r2SCAN meta-GGA run on Ag2GaBS4 (I-4) (remark: signs depend on the cell's orientation) finished: Pockels coefficient r41 = -2.61 pm/V, Pockels coefficient r63 = -2.13 pm/V, Pockels coefficient r51 = 1.61 pm/V, Pockels coefficient r13 = 1.51 pm/V
r2SCAN meta-GGA run on Mg2InSbO6 (R3) (remark: signs depend on the cell's orientation) finished: Pockels coefficient r13 = -2.03 pm/V, Pockels coefficient r22 = -0.45 pm/V, Pockels coefficient r11 = -0.44 pm/V, Pockels coefficient r41 = 0.17 pm/V, Pockels coefficient r51 = 0.15 pm/V, Pockels coefficient r33 = 0.12 pm/V
r2SCAN and r2SCAN+rVV10 run on TlNbOBr4 (C2) (remark: signs depend on the cell's orientation) finished: Pockels coefficient r41 = -1.78 pm/V, Pockels coefficient r52 = -0.05 pm/V
r2SCAN meta-GGA run on Ag2PbGeS4 (Ama2) (remark: signs depend on the cell's orientation) finished: Pockels coefficient r51 = 15.8 pm/V, Pockels coefficient r33 = 10.2 pm/V, Pockels coefficient r13 = 5.33 pm/V, Pockels coefficient r23 = 2.47 pm/V, Pockels coefficient r42 = -2.05 pm/V